First-principles data

BiLi6Sb [R-3m, no. 166] / r²SCAN / formation energy per atom -0.70 eV atom⁻¹
S5SbTa [I4mm, no. 107] / GGA-PBEsol (remark: doubtful: it relaxed to a cell whose proportions differ from the given one's by over 8%) / formation energy per atom -0.21 eV atom⁻¹
gallium antimonate [P3_121, no. 152] / SevenNet-l3i5 (machine-learned potential) / formation energy per atom -1.39 eV atom⁻¹
CuNiZn2 [Pmmm, no. 47] / PET-OMat-S (machine-learned potential) / formation energy per atom -0.17 eV atom⁻¹
Cr2NiO6Rb4 [C2/m, no. 12] / PBE+U / formation energy per atom -1.61 eV atom⁻¹
lithium bismuthate [R-3c, no. 167] / MACE-MPA-0 (machine-learned potential) / formation energy per atom -1.34 eV atom⁻¹
HfNZr [Pm, no. 6] / LAK (remark: doubtful: it includes the strain energy of another functional's geometry) / formation energy per atom -1.30 eV atom⁻¹
HfN2W [P-6, no. 174] / GGA-PBEsol / formation energy per atom -1.21 eV atom⁻¹
wurtzite Si0.5Ge0.5 [P6_3mc, no. 186] / GGA-PBEsol (remark: doubtful: it includes the strain energy of another functional's geometry) / formation energy per atom 0.03 eV atom⁻¹
As2CCa2Y2 [P-6m2, no. 187] / r²SCAN (remark: doubtful: it includes the strain energy of another functional's geometry) / formation energy per atom -0.83 eV atom⁻¹
Ba2Hf3O9Sr [Pmm2, no. 25] / r²SCAN (remark: doubtful) / formation energy per atom -3.64 eV atom⁻¹
BiCdFSr [P4/nmm, no. 129] / SevenNet-l3i5 (machine-learned potential) (remark: doubtful: it relaxed to a cell whose proportions differ from the given one's by over 8%) / formation energy per atom -1.71 eV atom⁻¹
ordered Sn0.1Ge0.9 [R3m, no. 160] / WC / formation energy per atom 0.02 eV atom⁻¹
Li2TaNbO6 [R-3] / GGA-PBEsol (remark: doubtful: it includes the strain energy of another functional's geometry) / formation energy per atom -2.66 eV atom⁻¹
GaNbO4 [I-4m2] / GGA-PBE / formation energy per atom -2.19 eV atom⁻¹
CdCs2O6Se2 [R-3m, no. 166] / GGA-PBEsol / formation energy per atom -1.35 eV atom⁻¹
tungsten mononitride [P6_3mc, no. 186] / GGA-PBEsol / formation energy per atom -0.21 eV atom⁻¹; vs expt.: WN (δ, WC-type, P-6m2): formation enthalpy -24.5 kJ/mol (298 K)
C2O8SiSn [Immm, no. 71] / GGA-PBE (remark: doubtful: it includes the strain energy of another functional's geometry) / formation energy per atom -0.78 eV atom⁻¹
Hf2TiSe4Te2 [P3m1] / r2SCAN+D3(BJ) / formation energy per atom -1.25 eV atom⁻¹
C4Mo3Ta3 [P3m1, no. 156] / PET-OMat-S (machine-learned potential) / formation energy per atom -0.31 eV atom⁻¹
CoFe2Pd [P4/mmm, no. 123] / SevenNet-l3i5 (machine-learned potential) (remark: doubtful: it relaxed to a cell whose proportions differ from the given one's by over 8%) / formation energy per atom -0.11 eV atom⁻¹
NbO8Si2Y [I-4m2, no. 119] / GGA-PBE / formation energy per atom -2.86 eV atom⁻¹
CoTaW2 [F-43m, no. 216] / DFT-LDA (remark: not the ground state; doubtful: it includes the strain energy of another functional's geometry) / formation energy per atom 0.08 eV atom⁻¹
C2MoTa [P-3m1, no. 164] / GGA-PBEsol / formation energy per atom -0.12 eV atom⁻¹